Simulation summary

elementary step Ir(acac)2* + H* → Ir(acac)* + acacH* over Ir(111), Hacac: acetylacetone (enol), acac: acetylacetonate by harmonic transition-state theory on RPBE//rev-vdW-DF2 (remark: the saddle is only one stage's, and another may be higher; the barrier may be too low, as DFT didn't follow the whole path; DFT didn't follow the whole path) -> log10 of the forward rate constant in site⁻¹ s⁻¹ at 200 °C and unit coverages 2.7, log10 of the forward rate constant in site⁻¹ s⁻¹ at 300 °C and unit coverages 4.4, log10 of the forward rate constant in site⁻¹ s⁻¹ at 400 °C and unit coverages 5.7, log₁₀(k_−1/s⁻¹), reverse step, per site with θ = 1 for each reacting adsorbate, T = 300 °C 2.7
amorphous InGaZnO4 with 6.9 OH per nm², surface Zn atom (bonded to 3 O, and to O of the adsorbate; 0.9 Å below the adsorbate-free surface's top heavy atom) beside the adsorbed product of the step O-AlMeCl* + H2O → O-AlCl(OH)* + CH4 (earlier: AlMe2Cl monomer binds at O-H and loses Me as CH4), coverage 0.86 per nm² by r²SCAN on r²SCAN+rVV10 geometries (remark: one small patch, and a learned potential made the glass; the surface is metastable, as it has a lower form; the product may have lower forms) -> net Bader charge of the zinc atom in the ground state 1.30 e, QTAIM charge of Zn in the presence of the core hole, including the hole's charge 1.90 e
the aqueous cleavage of the Si-N bond of Si(NHSiH3)3-NH2 (a cluster model of silicon nitride) by water (helped by F⁻), 3 further explicit waters, etchant at 1 mol/L, associative path by ωB97M-V/SMD//B3LYP-D4 (remark: this method missed its lab check; ωB97M-V's Si-N barriers are far below those from measured etch rates) -> gas-phase electronic energy term in the Gibbs free energy barrier ΔG‡ at 25 °C 42.9 kJ mol⁻¹, solvation contribution to the Gibbs free energy of activation (implicit solvent, 25 °C) -12.2 kJ mol⁻¹, ZPE correction to the activation free energy at 25 °C 12.3 kJ mol⁻¹, thermal enthalpy correction to ΔG‡ (excluding ZPE) at 25 °C -4.9 kJ mol⁻¹, entropic barrier −TΔS‡ at 25 °C 65.8 kJ mol⁻¹
N on Sb's site in free-standing monolayer antimonene (buckled honeycomb) by dielectric-dependent range-separated hybrid r²SCAN (remark: depends on the cell's size; such values missed their lab check) -> E(0/-) - E_VBM 2.19 eV, E_CBM - E(0/-) 0.34 eV, defect level ε(0/-1) with respect to the vacuum level -3.44 eV
oxygen adatom on the (111) face of Al3Sc with both aluminum and scandium in the terminating layer by rev-vdW-DF2 (remark: this method missed its lab check) -> E_f (vs. H2O(g), H2(g)) -2.20 eV
aqueous half-reaction [Mn(HO2)2(H2O2)(OH)(H2O)2] + e⁻ ⇌ [Mn(HO2)3(H2O)3]⁻, ligand, in any protonation state: peroxide by LC-ωPBE-D3(BJ)/SMD//B3LYP-D4 with no outer waters and a literature proton hydration energy (remark: the same calculation in ωB97M-V/SMD missed its lab check; the method's mean absolute error on like measurements is 0.44 V) -> standard reduction potential vs. SHE -0.25 V
undoped tetragonal ZrO2 (P42/nmc) with charge-uncompensated vacancies on 1.56% of O sites, in-plane lattice fixed to that of the (001)-oriented polar phase under -2% biaxial strain, own lowest-energy orientation, Zr32O63 supercell by r²SCAN+rVV10 -> density ρ 6.217 g/cm3, effective polar optical phonon frequency 241 cm^-1
substrate-free film of 6 cation layers cut parallel to (10-10) from a wurtzite-type GaN crystal (P63mc), double-sided adsorption, 2 NH3 per side per (2×1) cell of 33 Å² by r²SCAN+rVV10 (remark: not checked against measurements) -> relative polar displacement (film center/bulk, along P_bulk) 100 %, magnitude of the in-plane cation–anion polar displacement at the film center 0.640 Å, mid-film cation–anion polar displacement (out-of-plane magnitude) 0.000 Å
extra aluminum atom in porous organosilicate glass (SiCOH) with a 2:3 methyl-to-Si ratio, mean over the most stable site of each cell by HSE06 on r²SCAN geometries (remark: not checked against measurements; the glass is a bond-switching model) -> E(2+/+) - E_VBM 0.95 eV, E(+/0) - E_VBM 5.24 eV
cubic zinc-blende AlN with 8.33% of the cations substituted by Y, stress-free, Al44Y4N48 SQS supercell, one configuration by LDA (remark: not checked against measurements) -> E − Ewz 63.3 meV per formula unit
gas-phase adduct of NbCl5 with HCOOH preceding protonolysis to Nb(HCOO)Cl4 and HCl, 2S+1 = 1 by ωB97X-D3(BJ) -> S − ΣS(free reactants) at 298 K, 1 bar -156.5 J/(mol K), total Hirshfeld charge of the reactant 1 fragment -0.16 e
a single Hf adatom on Ni(111) by RPBE -> adatom–Ni bond length (shortest) at the lowest-barrier diffusion transition state 2.30 Å, perpendicular height at the transition state for the most favourable hop, referenced to the clean surface's highest atom 1.79 Å, Bader partial charge at the lowest-barrier hop's transition state 1.10 e, magnitude of the adatom's Hirshfeld spin moment at the transition state of the lowest-barrier hop 0.20 μ_B
gas-phase ion-pair formation e⁻ + NiF(acac) → NiF⁺ + acac⁻ + e⁻, acac: acetylacetonato by ωB97M-V//ωB97X-D3(BJ) (remark: not checked against measurements) -> minimum energy thermochemically required for the reaction at 0 K 10.70 eV
α-quartz SiO2 (P3221), Sc on Si's site, net spin 1 μB at charge 0 and 0 μB at charge -1 by HSE06 (remark: such energies were too low in their lab check) -> classical (Franck-Condon) emission energy for radiative electron capture at charge 0 4.91 eV, vertical defect-to-conduction-band transition energy, initial charge -1 7.23 eV, vertical emission energy for radiative capture of a hole by the defect in charge state -1 0.59 eV, vertical optical ionization energy, hole to the valence band, initial charge state 0 2.91 eV
one Mo atom on free-standing monolayer 1H-MoTe2 with one Mo vacancy, initial adsorption site, periodic layer of 62 atoms per supercell by r²SCAN+rVV10 -> top filled electronic level, measured from the vacuum level on the side where the atom sits -4.61 eV, E_LUMO vs. vacuum level on the side with the atom -4.18 eV
gaseous AsH(vinyl), name: hydrido(vinyl)arsenic by ωB97M-V//ωB97X-D3(BJ) -> As 4p contribution to the orbital occupied by the extra electron at the optimized anion geometry 82 %, C 2p contribution to the orbital occupied by the extra electron at the optimized anion geometry 17 %, root-mean-square radius of the excess electron's orbital at the optimized anion geometry 2.0 Å